DFT results

Within LDA on rescaled PBEsol geometries, the cobalt impurity atom on the (111) facet of copper in Fm-3m (unreconstructed, with the B step (close-packed, with a triangular microfacet), on the vicinal (332) surface with terraces 11.7 Å wide, one Co per 7.6 Å of step) (remark: the same calculation in r2SCAN+rVV10 missed its lab check) is found to have a step binding energy (most stable step site vs. most stable terrace site, positive if the step is favored) of 0.26 eV, a change in step energy per unit length on moving Co from the terrace to the step of -34 meV/Å, a log10 of the step-to-terrace site occupancy ratio (most stable site of each, dilute Boltzmann estimate at 25 °C) of 4.3, a log10 of the step-to-terrace site occupancy ratio (most stable site of each, dilute Boltzmann estimate at 200 °C) of 2.7 and a log10 of the step-to-terrace site occupancy ratio (most stable site of each, dilute Boltzmann estimate at 400 °C) of 1.9.

The palladium impurity atom on the (110) facet of molybdenum in Im-3m (unreconstructed, with the step along [1-11], on the vicinal (5 4 -1) surface with terraces 11.5 Å wide, one Pd per 8.1 Å of step) was studied in RPBE on rescaled PBEsol geometries (remark: the same calculation in r2SCAN+rVV10 missed its lab check), where its step binding energy (most stable step site vs. most stable terrace site, positive if the step is favored) equals 0.26 eV, its change in step energy per unit length on moving Pd from the terrace to the step equals -32 meV/Å, its log10 of the step-to-terrace site occupancy ratio (most stable site of each, dilute Boltzmann estimate at 25 °C) equals 4.4, its log10 of the step-to-terrace site occupancy ratio (most stable site of each, dilute Boltzmann estimate at 200 °C) equals 2.8 and its log10 of the step-to-terrace site occupancy ratio (most stable site of each, dilute Boltzmann estimate at 400 °C) equals 2.0.